Calculated properties

trigonal Ag2 Al3 (#164) (under uniaxial strain of -3% in the [0001] direction) was studied in DFT (r2SCAN), where its DOS within ~0.2 eV of EF equals 0.266 states/eV per atom, its E(ε) − E(0) equals 8.935 meV/atom and its longitudinal stress in uniaxial tension (+) or compression (−) equals -5.787 GPa. Within PBE+D3(BJ), cubic Al1 Cu1 (#221) is found to have a DOS within ~0.2 eV of EF of 0.307 states/eV per atom. hcp Mg (P63/mmc) was studied in DFT-PBEsol, where its DOS within ~0.2 eV of EF equals 0.411 states/eV per atom and its ⟨vF⟩ equals 9.907 10⁵ m/s. C11b molybdenum disilicide was studied in DFT-PBE, where its DOS within ~0.2 eV of EF equals 0.086 states/eV per atom, its Hill-averaged shear modulus GH equals 179.6 GPa, its VRH Young's modulus equals 417.2 GPa and its energy relative to the P6222 phase equals -27.04 meV/atom. When it is measured, the shear modulus is 166.5 GPa (tetragonal, about 96% dense, 6.041 g/cc) and the Young's modulus is 407 GPa (ceramic, 5% porosity).